Calculated properties

Crystal; Space group; Functional; Result
YZn2Sn; P4/mmm; DFT (r2SCAN); "n(Y 4d) per atom summed over filled states 2.8; band center ε_4d − E_F of occupied Y states -2.24 eV; n(Zn 3d) per atom summed over filled states 10; band center ε_3d − E_F of occupied Zn states -7.43 eV; n(Sn 5s) per atom summed over filled states 1.5; band center ε_5s − E_F of occupied Sn states -7.69 eV"
rhombohedral Ta3MnFe8; R3m; DFT (r2SCAN); "elastic stiffness constant C11 345 GPa; elastic stiffness constant C12 115 GPa; elastic stiffness constant C13 105 GPa; elastic stiffness constant C33 349 GPa; elastic stiffness constant C44 107 GPa; elastic stiffness constant C14 -15.0 GPa"
Y2TiIr4Si3; P-4m2; DFT (r2SCAN); "Re ε_r at 633 nm wavelength 8.8; optical dielectric constant (imaginary part, 633 nm) 15"
Zr4VSe8; C2/m; DFT (r2SCAN); largest on-site spin moment (sphere-integrated) 2.24 μ_B
LaNbPO; P4/nmm; DFT (r2SCAN); "EFG V_zz (La) 1.61 ×10²¹ V/m²; (V_xx − V_yy)/V_zz at the La site 0.00; absolute value of eQV_zz/h at the lanthanum nucleus 8.02 MHz; highest NQR transition frequency for La 1.72 MHz; EFG V_zz (Nb) 6.41 ×10²¹ V/m²; (V_xx − V_yy)/V_zz at the Nb site 0.00"
monoclinic TeSO4; Cc; DFT (r2SCAN); "m_n* at 6° to the bc-plane normal 0.54 m_e; electron m* at 6° relative to the c axis 1.1 m_e; electron effective mass along the b axis 3.9 m_e"
monoclinic Sr3LaMn2W2O12; P21; r2SCAN+U; "m_h* (∥ b) 1.6 m_e; hole mass along the a-axis 4.2 m_e"
orthorhombic LaPtGa2Al; Imm2; DFT (r2SCAN); ΔE_f -0.95 eV per atom
hexagonal K6TaAs4; P63mc; r2SCAN+rVV10; "Ta 5d projected DOS at the Fermi level (states/eV per Ta atom) 0.034; As 4s projected DOS at the Fermi level (states/eV per As atom) 0.002; As 4p projected DOS at the Fermi level (states/eV per As atom) 2.21"
tetragonal NiPdAu; P4/nmm; DFT (r2SCAN); computed bandgap 0.00 eV
orthorhombic Y5W2C7; Cmmm; DFT (r2SCAN); "EFG V_zz (W) -41.8 ×10²¹ V/m²; (V_xx − V_yy)/V_zz at the W site 0.67"
tetragonal LaYB12; P4/mmm; DFT (r2SCAN); "mean Bader atomic volume of lanthanum 19.5 Å3; mean Bader atomic volume of yttrium 15.2 Å3; mean Bader atomic volume of boron 8.8 Å3"